Computed values

wurtzite ZnO (space group P63mc), Cu on Zn's site next to F on O's site, charge +1, Cs symmetry, local vibrational mode: the highest of 2, in a phonon gap; HSE06 at r2SCAN's lattice (remark: its lab check passed, but had no case like this); harmonic wavenumber: 288 cm-1
amorphous oxide of In and Ga in the atomic ratio 1:5, Ga atom (bonded to 4 O at 1.82 to 1.85 Å) (the lower in coupling of 2 such), no defects, quench #2; HSE06 on r2SCAN geometries (remark: such values missed their lab check; a learned potential made the glass); quadrupole coupling C_Q of ⁷¹Ga: -9.9 MHz
amorphous oxide of In and Zn in the atomic ratio 1:1, O atom (neighbours Zn at 1.95 Å (which has 4 O), Zn at 1.96 Å (5 O), In at 2.14 Å (4 O), In at 2.62 Å (6 O); 2.73 Å from the defect) at interstitial H (charge -1; as H on metal; nearest metals In at 1.8 Å, Zn at 2.3 Å, Zn at 2.6 Å, Zn at 2.7 Å and In at 3.2 Å); r²SCAN (remark: such values missed their lab check; a learned potential made the glass; usually not the lowest form at this charge); quadrupole coupling C_Q of ¹⁷O: -1.40 MHz; field-gradient asymmetry η: 0.49
gaseous InCl2(OSiMe3)⁻, doublet, anion of: dichloro(trimethylsiloxo)indium; ωB97X-D3(BJ); In-Cl distance (center to ligand): 2.444 Å; In-O distance: 2.042 Å; Cl-In-Cl angle: 108 degrees; smallest Cl-In-O angle: 105 degrees; largest Cl-In-O angle: 106 degrees
splitting of adsorbed SiC into C and Si adatoms on Al/Sc-terminated Al3Sc(111); optB88-vdW//rev-vdW-DF2 (remark: not checked against measurements; an adsorbed atom has sunk below the surface); reaction energy (each species adsorbed separately): -0.91 eV
gaseous BOCl2, name: dichlorooxoboron; r2SCAN-D4//ωB97X-D3(BJ) (remark: not checked against measurements); adiabatic ionization energy (the cation is rearranged): 10.88 eV; vertical electron affinity: 3.33 eV; adiabatic electron affinity: 3.91 eV; anion vertical detachment energy: 4.41 eV
gaseous InMe2(GeH3), name: (germyl)dimethylindium; binary-encounter-Bethe (BEB) theory on Hartree-Fock orbitals with an ωB97M-V threshold (remark: not checked against measurements); total electron-impact ionization cross section at 70 eV: 14.9 Å²; total electron-impact ionization cross section at 100 eV: 14.2 Å²; total electron-impact ionization cross section at 200 eV: 11.1 Å²; total electron-impact ionization cross section at 500 eV: 6.48 Å²; total electron-impact ionization cross section at 1000 eV: 3.94 Å²
bare tungsten(110), reaction Hf(NMe2)4 → C8H23HfN4* + H* (by C-H scission; Hf(NMe2)4 = tetrakis(dimethylamido)hafnium) at a full inhibitor layer of butanethiol (bound by BuSH → C4H9* + S* + ½ H2; 2.7 per nm²), surface cell area 1.48 nm², p = 10 Pa; transition-state theory on rev-vdW-DF2//r2SCAN+rVV10 (remark: not checked against measurements; assumes that the H is carried off; with estimated vibrations); log10 of the net rate per site in s⁻¹, ignoring competing reactions (150 °C): -6.2; log10 of the net rate per site in s⁻¹, ignoring competing reactions (250 °C): -6.3; log10 of the net rate per site in s⁻¹, ignoring competing reactions (350 °C): -6.3
Ag on S's site in free-standing monolayer 2H-WS2; rev-vdW-DF2; most stable charge with Fermi level in mid gap: 0.00 e
the reaction CH3CH* → CH3* + CH* on Si-terminated PtSi(011) (axes b < a < c); harmonic transition-state theory on rev-vdW-DF2 (remark: this method missed its lab check on barriers; the surface itself rearranges); log10 of the backward rate constant in s⁻¹ (300 °C, per site at unit coverages): -7.1
ordered Ga0.125Al0.875N (space group Cm, No. 8), platinum substitutional on aluminum, ordered alloy, Wyckoff position 2a, coordinated by 4 N at an average distance of 1.90 Å; r²SCAN; distance from the Pt atom to its nearest neighbour, N (charge -3): 2.12 Å; displacement of the Pt atom from the lattice site (charge -3): 0.58 Å
the reaction TiF3* → TiF2* + F* on Al-terminated Al3Ti(110); rev-vdW-DF2 (remark: this method missed its lab check); activation barrier from the adsorbed reactant: 0.66 eV
β-Si3N4(0001) with surface densities of 6.0 nm⁻² for OH and 6.0 nm⁻² for NH, ordered monolayer of the silanetriol C11H26O3Si (O-H* + R-Si(OH)3 → O-Si(OH)2R* + H2O, R = undecyl), grafting density 2 molecules/nm², 1 per simulation cell; rev-vdW-DF2 (remark: this kind of calculation missed its lab check; such changes were mostly too negative; the silanes aren't cross-linked); change in work function on coating (the step in the vacuum level, with no band bending): -0.26 eV
ScAl (space group Pm-3m, No. 221), aluminum vacancy; r2SCAN + dilute-defect thermodynamics (remark: not checked against measurements); effective formation energy at low temperature (stoichiometric crystal): 0.90 eV
bare, unpassivated (100) TiN, surface N atom (bonded to 5 Ti, and to In of the adsorbate; level with the adsorbate-free surface's top heavy atom) beside intact adsorbed InMe3, surface coverage 0.86 nm⁻²; r2SCAN+rVV10; shortest bond length N-Ti: 2.16 Å; longest bond length N-Ti: 2.18 Å; bond length N-In (to the adsorbate): 2.33 Å
aqueous-phase hydrolysis of the Si-O linkage by water in the Si(OH)2F-OSiH3 cluster representing SiO2, associative pathway in pure water, 3 extra explicit H2O; r2SCAN-D4/SMD//B3LYP-D4 (remark: this method missed its lab check); Gibbs energy barrier at 25 °C (largest rise from the reactants or any minimum reached first): 48.6 kJ/mol; log10 of the Eyring rate per bond in s⁻¹ (25 °C, in pure water): 4.3
coherently strained W film on bare MgO(100), 1 ML thick; r2SCAN+rVV10; work function: 5.18 eV; shortest distance from the first layer to substrate O: 2.15 Å; Bader charge per atom of the first layer: -0.10 e; magnitude of the top layer's Hirshfeld spin moment per atom: 0.00 μB; top layer's d-band centre relative to the Fermi level: -0.05 eV
2H-molybdenum(IV) sulfide, zinc substitutional on molybdenum; DD-RSH-CAM; distance from the Zn atom to its nearest neighbour, S (charge 0): 2.46 Å; displacement of the Zn atom from the lattice site (charge 0): 0.06 Å; distance from the Zn atom to its nearest neighbour, S (charge -1): 2.47 Å; displacement of the Zn atom from the lattice site (charge -1): 0.07 Å; distance from the Zn atom to its nearest neighbour, S (charge -2): 2.46 Å; displacement of the Zn atom from the lattice site (charge -2): 0.06 Å
gallium(III) arsenide (space group F-43m, No. 216), Mg_Ga at the Ga core of the Lomer edge dislocation, Burgers vector 1/2⟨110⟩, line along ⟨110⟩, glide plane (001), core structure: 5/7 ring, one defect per 16.0 Å of line; HSE06 on r2SCAN geometries (remark: the same calculation in r2SCAN missed its lab check in Si; includes the potential of a charged line, which depends on the cell; the crystal between the cell's cores is strongly sheared); binding energy to the dislocation (positive if they attract, charge -1): 0.42 eV
Si substituting for C close to the interface between SiO2 and 4H-SiC(11-20), in 4H-SiC, 6.8 Å from interface 2, site coordinated by 4 Si; HSE06 (remark: one site in one model; this method missed its lab check); transition level above valence band of 4H-SiC (+1/0): 0.26 eV; transition level below conduction band of 4H-SiC (+1/0): 2.87 eV; transition level above valence band of amorphous SiO2 (+1/0): 2.40 eV; transition level below conduction band of amorphous SiO2 (+1/0): 5.07 eV
layer-ordered Mg-substituted ZnO (layered hexagonal, no buckling allowed, 25 cation% Mg in total, all in alternate basal planes), Zn36Mg12O48 cell at its equilibrium lattice parameters; r2SCAN+rVV10 (remark: not checked against measurements); energy relative to the wurtzite phase: 58.7 meV per formula unit
rutile TiO2, (111) film strained 25% of the way to the lattice of RuO2, space group Imma, the ideal rutile cell's axes a ≤ b, single domain at 0 K and fixed strain; PBEsol (remark: the same calculation in r2SCAN+rVV10 missed its lab check; undoped rutile TiO2 comes out much too soft); mean static permittivity: 362; static permittivity normal to the film: 447; static permittivity along a: 221; static permittivity along b: 221; static permittivity along c: 640
reaction Co(EtCp)* → Co* + (EtCp)* on Co(0001); harmonic transition-state theory on RPBE//rev-vdW-DF2 (remark: the saddle has no imaginary mode on a rigid slab); log10 of the forward rate constant in s⁻¹ (200 °C): -1.6; log10 of the forward rate constant in s⁻¹ (300 °C): 0.8; log10 of the forward rate constant in s⁻¹ (400 °C): 2.5; log10 of the backward rate constant in s⁻¹ (300 °C, per site at unit coverages): 7.1
Pt3Ga7 (space group Im-3m, No. 229), r²SCAN geometry; LAK + Boltzmann transport with a constant mean free path (remark: the same calculation in r2SCAN missed its lab check; the mean Hall coefficient's sign depends on the scattering that is assumed); apparent carrier density from the size of the mean Hall coefficient at 295 K: 2.34 ×10²² cm⁻³; Hall mobility at 295 K per nm of mean free path: 1.49 cm²/(V s)